DFT results

We ran r2SCAN+U on Ni2O(BO3) (Pnma, No. 62) and found that its volume is 9.1 Å³ per atom.